Computed values

Within harmonic transition-state theory on RPBE//rev-vdW-DF2, the transfer of one hydrogen atom from AlH(CH3)2* to the surface, leaving Al(CH3)2*, on Cl-modified IrAl(110) (Al/Ir-terminated, 7.8 preadsorbed Cl/nm²) (1.02 nm² cell) (remark: the saddle has no imaginary mode on a rigid slab; the layer rearranges into a higher form than its reference, and a lower one may exist; the saddle is mainly another motion than the bond's breaking) is found to have a log10 of the backward rate constant in s⁻¹ (300 °C, per site at unit coverages) of 2.2. the reaction Pt(MeCp)* + O* → Pt(cyclo[C(CH2)CHCHCHCH])* + OH* on Pt(111) was studied in harmonic transition-state theory on rev-vdW-DF2 (remark: this method missed its lab check on barriers; an adsorbate's ring lies on the surface, and has nearly left its metal; the barrier may be too low, as DFT didn't follow the whole path), where its log10 of the backward rate constant in s⁻¹ (300 °C, per site at unit coverages) equals 5.1. the reaction NH* → H* + N* on Si/Ti-terminated Ti5Si3(0001) was studied in harmonic transition-state theory on rev-vdW-DF2 (remark: this method missed its lab check on barriers; the program warned about an electronic state; an adsorbed atom has sunk below the surface), where its log10 of the backward rate constant in s⁻¹ (300 °C, per site at unit coverages) equals -19.2. the decomposition of surface-bound Si2H6 to surface-bound SiH3SiH2 and H on Mo(321) with 5.4 coadsorbed Si atoms per nm² (1.11 nm² cell) was studied in harmonic transition-state theory on r²SCAN+rVV10//rev-vdW-DF2 (remark: the same calculation in rev-vdW-DF2 missed its lab check on clean surfaces' barriers; a bond is so stretched that an adsorbate may be little more than its pieces), where its log10 of the backward rate constant in s⁻¹ (300 °C, per site at unit coverages) equals 4.6. the surface reaction CCC_ads → C2_ads + C_ads over Ni(111) was studied in harmonic transition-state theory on rev-vdW-DF2 (remark: this method missed its lab check on barriers; the surface itself rearranges; a lower minimum than the products' lies just after the saddle), where its log10 of the backward rate constant in s⁻¹ (300 °C, per site at unit coverages) equals 3.2. Within harmonic transition-state theory on optB88-vdW//rev-vdW-DF2, the splitting of surface-bound SiH3SiH2SiH2 into surface-bound SiH2SiH2 and SiH3 on the Si-terminated (210) face of HfSi (b shortest, a longest) (remark: the same calculation in rev-vdW-DF2 missed its lab check on barriers; no saddle was found on the path) is found to have a log10 of the backward rate constant in s⁻¹ (300 °C, per site at unit coverages) of 7.1. the reaction NbCp2* + H* → Nb(Cp)* + CpH* on Si-terminated NbSi2(10-12) was studied in harmonic transition-state theory on r²SCAN+rVV10//rev-vdW-DF2 (remark: the same calculation in rev-vdW-DF2 missed its lab check on barriers; a lower path, on which other bonds change too, may exist; the barrier may be far too high, as the path may not begin at the reactant's lowest pose; the path's real top is probably higher; only an estimate, as no saddle converged), where its log10 of the backward rate constant in s⁻¹ (300 °C, per site at unit coverages) equals -11.2. the elementary step hfac* + NH3* → H(hfac)* + NH2* over Ir(100) (Hhfac: hexafluoroacetylacetone (enol), hfac: hexafluoroacetylacetonate) was studied in harmonic transition-state theory on rev-vdW-DF2 (remark: this method missed its lab check on barriers), where its log10 of the backward rate constant in s⁻¹ (300 °C, per site at unit coverages) equals 4.1.